Simulation summary

Formula & Space group & Case & Method & Remark & Result \\
\hline
RhCl(PF₃)₂* + B* → Rh(PF₃)₂* + BCl* on Rh(211) (11.2 B/nm² precoverage) & - & 1.78 nm² cell & rev-vdW-DF2 & this method missed its lab check on clean surfaces' barriers; the clean surface was searched harder than the layer; the clean surface's cell may differ in width & transition-state destabilisation relative to the clean surface, both energies referenced to the gas (positive = less stable) 0.45 eV \\
reaction Ta(NH2)Cp2* → TaCp2* + NH2* on N-terminated ε-TaN(10-11) & - & - & rev-vdW-DF2 & this method puts whole depositions too far uphill & reaction energy at infinite separation of the adsorbed species -1.29 eV \\
ferroelectric orthorhombic HfO$_2$ & - & N–Ta complex (N$_{\mathrm{O}}$–Ta$_{\mathrm{Hf}}$), lowest-energy configuration for each charge state & r2SCAN meta-GGA & the supercell may bias an open shell's anisotropy; not checked against measurements & algebraically smallest eigenvalue of P$_{ij}$, the elastic dipole tensor, in the +1 charge state with E$_F$ at the valence-band edge (positive if the crystal expands) -5.5 eV; P$_2$ (principal elastic dipole components ordered P$_1$ ≤ P$_2$ ≤ P$_3$, positive = expansive), q = +1, E$_F$ = E$_{VBM}$ -2.4 eV; elastic dipole tensor, max. principal value (q = +1, E$_F$ at VBM, > 0 for expansion) 0.5 eV \\
a free-standing (111) film of 6 cation layers cut from polar orthorhombic (Pca21) HfO2 & - & polar axis c, 1×2 cell, with 2 × (OH⁻ added on the positive face and H⁺ added on the negative face), doped with 2 Y for Hf and 1 O vacancy per 90 Å² cell, dopants in the outermost cation layer at the polarization's positive face & LDA on r²SCAN+rVV10 geometries & the same calculation in r2SCAN+rVV10 missed its lab check & segregation energy relative to the middle of the film (negative = favorable) -1.643 eV per Y \\
2H-MoSe$_2$ & - & interstitial Ar (Ar$_{\mathrm{i}}$), under the most favourable growth conditions for the dopant, Δμ_Ar = 0 eV relative to the elemental phase & r²SCAN+rVV10 with HSE06 band edges & a lower state may be missing; not converged with the cell's size; not checked against measurements & formation energy E$_f$ of the defect with charge 0 for a Fermi level at the top of the valence band 3.53 eV; defect formation energy with E$_F$ halfway between the VBM and CBM 3.53 eV \\
CH$_4$(ads) on NbSi$_2$(10$\bar{1}$2) (Si-term., 7.8 CH$_3$/nm² preadsorbed) & - & slab cell with a surface area of 1.53 nm² & r²SCAN+rVV10//rev-vdW-DF2 & the same calculation in rev-vdW-DF2 missed its lab check on clean surfaces; the surface itself rearranges; may include a further rebuilding of the surface & energy of adsorption (negative = exothermic) -0.16 eV; shift in adsorption energy vs. the clean surface (positive if weaker) -0.02 eV \\
amorphous In-Ga-Zn oxide (In:Ga:Zn = 3:1:1) & - & Zn atom (with a share of the trapped electrons; neighbours O at 2.00, 2.02 and 2.07 Å; nearest metal In at 2.60 Å; 4.19 Å from the defect) at interstitial H (charge -1; as a hydroxyl; nearest metals Zn at 2.4 Å, In at 2.6 Å, Ga at 2.6 Å, In at 2.7 Å and In at 2.9 Å) & r²SCAN ΔSCF & not checked against measurements; a learned potential made the glass; metals trap two of the electrons, and in HSE06 such forms are almost never as stable as charge +1; includes a lasting rearrangement of the glass; without the cell's charged background, about 0.2 eV higher per unit of positive charge & ΔE$_B$(Zn 2p) with respect to the pristine-film Zn average 0.20 eV \\
ZnTe & F-43m & Ni on Zn's site, net spin 2 μB at charge 0 and 1 μB at charge -1 & HISS & - & mass-weighted displacement ΔQ between charge states 0 and -1 2.64 amu^½ Å; largest single-atom relaxation between charge states 0 and -1 0.10 Å \\
substitutional fluorine impurity (F_O) in amorphous In-Ga-Zn-O of composition In:Ga:Zn = 10:1:1 & - & O site originally coordinated by Ga (1.84 Å) and two In (2.04 and 2.14 Å) & r2SCAN meta-GGA & a learned potential made the glass; not checked against measurements; one site in one model & Fermi level, counted upwards from the conduction band minimum, at which the ion takes two electrons and parts into a neutral O vacancy and a distant ion (charge +1) 0.61 eV \\
α-quartz SiO$_2$ & - & C–S complex (C$_{\mathrm{Si}}$–S$_{\mathrm{O}}$), charge -1, spin 1/2, about C1 symmetry, nucleus: O with 1 C at 1.36 Å and 1 Si at 1.63 Å, 1.36 Å from the atom with the most spin & HSE06 hybrid DFT & a lower, rearranged state exists & ¹⁷O isotropic hyperfine coupling constant -11.7 MHz; anisotropic ¹⁷O hyperfine coupling constant b (A∥ = a + 2b) -17.6 MHz; C$_Q$(¹⁷O) -9.16 MHz; electric field gradient asymmetry parameter 0.40; net unpaired spin inside the atomic Voronoi polyhedron 0.091 electrons; s-projected spin magnetization within the atom's PAW sphere 0.002 electrons \\
Al$_3$Ir & P6$_3$/mmc & isolated [10$\bar{1}$0] nanowire with a diameter of 0.56 nm, made, 12 atoms/cell, cell formula Al$_9$Ir$_3$ & PBEsol + non-self-consistent spin-orbit coupling on rescaled r²SCAN geometries & partly reconstructed from the ideal cut & broadened density of states at the Fermi level (E$_F$ in the band gap) 0.390 states/(eV atom) \\
amorphous mixed oxide of indium, gallium and zinc in the atomic proportions 2:1:2 & - & In atom (bonded to 5 O; 2.91 Å from the defect) at an O vacancy (charge 0; the missing O was bonded to 1 In, 1 Ga and 1 Zn; nearest metals Ga at 1.7 Å, Zn at 1.8 Å, Zn at 2.6 Å, In at 2.9 Å and Ga at 3.7 Å) & HSE06 on r²SCAN geometries & such values missed their lab check, which had only other elements; a learned potential made the glass & ¹¹⁵In NMR quadrupolar coupling parameter C_Q 223 MHz \\
gaseous WCl5(NHMe) & - & name: pentachloro(methylamido)tungsten & G0W0@ωB97X-D3(BJ)//ωB97X-D3(BJ) & not checked against measurements & E$_B$ of occupied level 13 (numbered from the HOMO, degenerate levels grouped) 14.6 eV; E$_B$ of occupied level 14 (numbered from the HOMO, degenerate levels grouped) 15.0 eV; E$_B$ of occupied level 15 (numbered from the HOMO, degenerate levels grouped) 16.0 eV; E$_B$ of occupied level 16 (numbered from the HOMO, degenerate levels grouped) 16.1 eV; E$_B$ of occupied level 17 (numbered from the HOMO, degenerate levels grouped) 17.8 eV; E$_B$ of occupied level 18 (numbered from the HOMO, degenerate levels grouped) 22.7 eV \\
loss of one H atom from a ligand of adsorbed Ir(acac)2 yielding Ir(CH$_3$C(O)CHC(CH$_2$)O)(acac)* and H* on Ir(100) & - & acac: acetylacetonate & harmonic transition-state theory on r²SCAN+rVV10//rev-vdW-DF2 & the same calculation in rev-vdW-DF2 missed its lab check on barriers; the barrier may be far too high, as the path may not begin at the reactant's lowest pose & log10 of the forward rate coefficient in s⁻¹ at 200 °C 3.2; log10 of the forward rate coefficient in s⁻¹ at 300 °C 4.7; log10 of the forward rate coefficient in s⁻¹ at 400 °C 5.7; log10(k$_{rev}$/s⁻¹) at 300 °C, per site at unit coverages -3.6 \\
third intermediate in the aqueous oxidation of the Al-As bond of AlCl2(H2O)-AsH2 (a cluster model of AlAs) by H2O2 & - & 3 further explicit waters, etchant at 1 mol/L, multistep oxidation; at this point: with the bond whole and a new group other than water on the metal & ωB97M-V/SMD//B3LYP-D4 & - & bond order (Wiberg) of the Al–As linkage to the departing fragment 0.39; q$_{IAO}$(central Al) 1.08 e; IAO partial charge of the leaving arsenic atom 0.27 e \\
Co(acac)3 adsorbed on Co/Si-terminated CoSi(100) precovered with 10.2 H per nm² & - & 1.56 nm² cell, acac: acetylacetonate & RPBE//rev-vdW-DF2 & the same calculation in rev-vdW-DF2 missed its lab check on clean surfaces; it binds differently on the clean surface & shift in adsorption energy vs. the clean surface (positive if weaker) -0.40 eV \\